La3AgO [Cmcm] | r2SCAN+rVV10 | bulk modulus: 60 GPa
ZnSiO3 ilmenite | r2SCAN meta-GGA | density: 5.24 g/cm3 | E_compound − E_competing phases: 115 meV per atom | atomization energy per atom: 5.31 eV per atom [experimental value: density = 5.253 g/cm³ (ilmenite, X-ray density, powder X-ray diffraction)]
Y5Ir4Ge10 [P4/mbm], (111) facet | r2SCAN meta-GGA | γ_surf: 1.41 J m⁻²
MgCd2ZnTe4 [I-4] | r2SCAN+rVV10 | κL along a at room temperature (BTE, r2SCAN): 4.82 W/(m K) | phonon thermal conductivity along b at room temperature from r²SCAN Boltzmann transport calculations: 4.82 W/(m K) | c-axis phonon thermal conductivity κph at room temperature (Boltzmann transport equation, r²SCAN meta-GGA): 4.36 W/(m K) | cutoff MFP giving half of the total lattice thermal conductivity at room temperature by the BTE with the r2SCAN meta-GGA: 196.7 nm | average lattice thermal conductivity κL at room temperature without isotope scattering (Boltzmann transport equation, r2SCAN): 4.73 W/(m K) | r2SCAN BTE 4ph share of heat-carrying phonon scattering at room temperature: 21.2 %